Computed values

substitutional Si on the Ga site near the interface of Al2O3 on Al0.25Ga0.75N(0001), 3.4 Å into the Al0.25Ga0.75N from its (0001) gallium-face interface with Al2O3 (interface 1) by HISS (remark: one site in one model; shallow levels aren't counted) → sole stable charge state within the Al0.25Ga0.75N band gap 1 e
Al_Si defect near the interface of SiO2 with the polar faces of Al0.25Ga0.75N, 3.7 Å into the a-SiO2 layer from interface 1 with the (0001) metal face of Al0.25Ga0.75N, bonded to 4 O by HSE06 (remark: one site in one model; shallow levels aren't counted) → sole stable charge state within the Al0.25Ga0.75N band gap -1 e